Task: estimate the PBE result for a Cd atom occupying an Al lattice site (Cd_Al) (site 1 of 2) in gallium aluminum antimonide GaAl₂Sb₃ (P3m1) (1 in 8).
Answer: theoretical occupied-unoccupied gap 0.000 eV and theoretical maximum bandgap in the neighbourhood of the Fermi energy 0.308 eV

Q: What does PBEsol give for a neutral vacant Se site (Va_Se) (site 1 of 3) in ordered GaTe₀.₂₅Se₀.₇₅ (P3m1) (32-atom cell)?
A: The theoretical occupied-unoccupied gap is 0.042 eV.

Task: estimate the LDA (VWN) result for an Al atom occupying a Pb lattice site (Al_Pb) in hunchunite (Au₂Pb) (1 in 8).
Answer: theoretical occupied-unoccupied gap 0.000 eV

Task: estimate the PBEsol result for a neutral vacant Zn site (Va_Zn) (site 1 of 2) in ordered Mg₀.₂Cd₀.₄Zn₀.₄Te (Cm) (30-atom cell).
Answer: theoretical occupied-unoccupied gap 0.000 eV

Task: estimate the LDA result for trigonal Te (P3221) (under +1% of biaxial strain in the (0001) plane).
Answer: theoretical occupied-unoccupied gap 0.000 eV

Q: What does PBE give for Cd2HgSSe2 (Imm2)?
A: The theoretical occupied-unoccupied gap is 0.189 eV.

Task: estimate the HSE06 result for a Sb atom occupying a S lattice site (Sb_S) (site 3 of 4) in zirconium tin sulfide ZrSn₃S₈ (C2/m) (12.5% Sb).
Answer: theoretical occupied-unoccupied gap 0.000 eV

Q: What does HSE06@PBE give for the lithium niobium bismuth oxide Li₂NbBiO₆ (R3)?
A: The theoretical occupied-unoccupied gap is 2.936 eV.

Q: What does optB88-vdW give for Ti substituting for Zr in Hf2ZrSe6 (P-3m1) (1 in 4)?
A: The theoretical occupied-unoccupied gap is 0.022 eV.

Q: What does PBEsol give for a S atom occupying a Br lattice site (S_Br) in BrCd₂ClH₂O₂ (P3m1) (1 in 4)?
A: The theoretical occupied-unoccupied gap is 0.000 eV.

Q: What does LDA give for AsBaFZn (P4/nmm)?
A: The theoretical occupied-unoccupied gap is 0.119 eV.

Task: estimate the HSEsol result for an As atom occupying a Se lattice site (As_Se) in SSeSi (Pban) (1 in 16).
Answer: theoretical occupied-unoccupied gap 1.464 eV, total spin moment per cell 1 μB and largest local spin magnetic moment μ_spin 0.351 μB

Q: What does PBEsol give for CuOSY (Pmm2) (under +1.6% of biaxial strain in the (001) plane (on the ordered crystal's own axes))?
A: The theoretical occupied-unoccupied gap is 0.000 eV.

Q: What does rSCAN give for Ge₆SiSn₅ (P3m1)?
A: The theoretical occupied-unoccupied gap is 0.000 eV.

Task: estimate the PBE result for an O atom occupying a N lattice site (O_N) in Al₂BGaNP₃ (Amm2) (1 in 4).
Answer: theoretical occupied-unoccupied gap 0.000 eV

Q: What does HSE06 give for a Si atom occupying a N lattice site (Si_N) (next to 6 Al) in ordered Sc₀.₂₅Al₀.₇₅N (Pm3̄m) (1 in 16)?
A: The theoretical occupied-unoccupied gap is 1.015 eV, the total spin moment per cell is 1 μB and the largest local spin magnetic moment μ_spin is 0.174 μB.

Task: estimate the PBE result for a Cd atom occupying a Ga lattice site (Cd_Ga) (site 6 of 6) in As₂Ga₆InSb₅ (R3m) (5.56% Cd) (remark: doubtful).
Answer: theoretical occupied-unoccupied gap 0.000 eV

Q: What does r²SCAN give for a Pb atom occupying an Al lattice site (Pb_Al) (site 1 of 4) in ordered Ga₀.₂Al₀.₈As₀.₂Sb₀.₈ (P1) (1 in 12)?
A: The theoretical occupied-unoccupied gap is 0.000 eV.

Task: estimate the rev-vdW-DF2 result for a Cr atom occupying a W lattice site (Cr_W) in ordered W₀.₅Mo₀.₅STe (P6̄m2) (1 in 4).
Answer: theoretical occupied-unoccupied gap 0.000 eV

Task: estimate the HSE06 result for a vanadium atom occupying a Si lattice site (next to 3 N and 1 O) in BaN₈OSi₆ (Cm) (1 in 12).
Answer: theoretical occupied-unoccupied gap 2.833 eV, total spin moment per cell 1 μB and largest local spin magnetic moment μ_spin 0.960 μB

Q: What does PBE give for a Sb atom occupying a Sn lattice site (Sb_Sn) in W-Sn compound WSn₂ (P6₂22) (16.7% Sb)?
A: The theoretical occupied-unoccupied gap is 0.000 eV.

Q: What does PBEsol give for a neutral vacant Hf site (Va_Hf) in a sheet of hafnium zirconium tin selenide HfZrSnSe₆ (36-atom cell) (remark: doubtful: the moment doesn't fit the electron count, so bands are partly filled on this k-mesh)?
A: The theoretical occupied-unoccupied gap is 0.000 eV.

Task: estimate the PBE result for S substituting for P (site 1 of 3) in Ga4Al2N3P3 (P3m1) (1 in 9).
Answer: theoretical occupied-unoccupied gap 0.000 eV

Task: estimate the PBE result for a Ga atom occupying a Hg lattice site (Ga_Hg) in ordered Cd₀.₅Hg₀.₅Te (P3m1) (1 in 9).
Answer: theoretical occupied-unoccupied gap 0.000 eV

Q: What does LDA give for the neutral N self-interstitial (Nᵢ) in ordered In₀.₇₅Al₀.₂₅N (P3m1) (32-atom cell)?
A: The theoretical occupied-unoccupied gap is 0.000 eV.

Q: What does r²SCAN+rVV10 give for ordered CoGe₀.₅Si₀.₅ (P2₁)?
A: The theoretical occupied-unoccupied gap is 0.000 eV.

Q: What does PBE give for B substituting for C (site 1 of 2) in Si3C2Ge (P21) (1 in 8)?
A: The theoretical occupied-unoccupied gap is 0.000 eV.

Q: What does PBE give for an I atom occupying a Te lattice site (I_Te) (site 4 of 4) in Se₅Te₄ (P1) (25% I)?
A: The theoretical occupied-unoccupied gap is 0.000 eV.

Task: estimate the PW91 result for a neutral Al-on-In antisite defect (Al_In) (site 2 of 5) in indium aluminum nitride In₅AlN₆ (P3m1) (36-atom cell).
Answer: theoretical occupied-unoccupied gap 0.192 eV

Q: What does HSE03 give for a P atom occupying an O lattice site (P_O) (site 3 of 3) in O₆Si₂Ti (C2) (16.7% P)?
A: The theoretical occupied-unoccupied gap is 1.729 eV, the total spin moment per cell is 1 μB and the largest local spin magnetic moment μ_spin is 0.372 μB.

Task: estimate the r²SCAN result for Si substituting for In (4-fold site) in In2CS (P3m1) (under +1% of biaxial strain in the (0001) plane (on the ordered crystal's own axes), 1 in 18).
Answer: theoretical occupied-unoccupied gap 0.000 eV

Q: What does PBE+D3(BJ) give for a neutral F interstitial (Fᵢ) in indium aluminum antimonide In₂AlSb₃ (P3m1) (24-atom cell)?
A: The theoretical occupied-unoccupied gap is 0.000 eV.